When the reaction ScCp2Cl* → ScCpCl* + (Cp)* on Sc/Si-terminated ScSi(010) (axes c < a < b) is calculated with RPBE//rev-vdW-DF2 (remark: this method puts whole depositions too far uphill), the reaction energy for separately adsorbed reactants and products is -0.26 eV.

We ran r²SCAN+rVV10 on the band of the wag of CH2 bonded to C and N (mixed with the umbrella of CH3 bonded to C; 3 modes per cell) at the reacting site after the step N-H* + Hf(NEtMe)4 → N-Hf(NEtMe)3* + HNEtMe on Si(100)-(2×1), with one NH2 and one H on each dimer, and every NH2 on the same side of the row (1.2 nm² cell) (remark: the product may have lower forms) and found that its lowest harmonic normal-mode frequency within the band is 1361 cm⁻¹ and its position of the band's highest-lying mode in the harmonic approximation is 1381 cm⁻¹.

We ran DFT (LDA) on a bilayer of GaSe-type Ga2SSe (S-Ga-Ga-Se from the bottom) on GaSe in AbbA BccB stacking (sites lettered from the bottom, anions in capitals, strained to a common lattice) (remark: not checked against measurements) and found that its valence-band maximum (VBM) vs. vacuum above the slab is -5.574 eV and its conduction-band minimum (CBM) measured from the upper-surface vacuum level is -3.970 eV.

When dual cation-doped m-HfO2 (P21/c) with Y on 6.25% and Gd on 6.25% of cation sites and charge-compensating vacancies on 3.12% of O sites (stress-free, one quasi-random Hf28Y2Gd2O62 cell) is calculated with HSE06 on r²SCAN+rVV10 geometries (remark: not checked against measurements; 4f levels left out), the computed band gap (counting any defect levels) is 5.30 eV.

We ran r²SCAN ΔSCF on HSE06 geometries on an O atom (bonded to 3 Al at 1.73 to 2.04 Å; 5.0 Å from the defect's centre; 4.3 Å into the amorphous Al2O3 from the interface) at an O vacancy (charge 0; 0.4 Å into the amorphous Al2O3 from the interface) in a stack of amorphous Al2O3 film on amorphous In3GaZn2O8 (remark: atoms' shifts narrowly missed their lab check; one small model of the interface) and found that its ΔBE(O 1s) vs. the interior mean of defect-free amorphous Al2O3 is -0.43 eV.

When *SiCl3CH2CHCH2 → *SiCl2CH2CHCH2 + *Cl on the Co/Si-terminated CoSi2(110) facet is calculated with r²SCAN+rVV10//rev-vdW-DF2 (remark: not checked against measurements), the reaction energy for separately adsorbed reactants and products is -1.07 eV.

When the reaction Ni(iPr-dad)2* → Ni(iPr-dad)* + iPr-dad* on Al/Ni-terminated NiAl(110) precovered with 7.3 CH3 per nm² (1.64 nm² cell, iPr-dad: 1,4-diisopropyl-1,4-diazabutadiene) is calculated with r²SCAN+rVV10//rev-vdW-DF2 (remark: the same calculation in rev-vdW-DF2 missed its lab check on clean surfaces' barriers; the clean surface's value is doubtful), the TS energy shift, covered minus clean surface, gas-referenced is 1.84 eV.

We ran RPBE on rescaled rev-vdW-DF2 geometries on outward F diffusion at Mo(100) (the most weakly bound atom of an adsorbed layer of 10.1 F atoms/nm² (8 per cell), with the others left on the surface, from its most stable site 2.15 to 4.3 Å deep to that up to 2.15 Å deep) (remark: not checked against measurements; not the effective barrier, as the route passes a lower minimum that would trap the atom) and found that its transition-state energy relative to the initial state, excluding zero-point energy is 0.03 eV.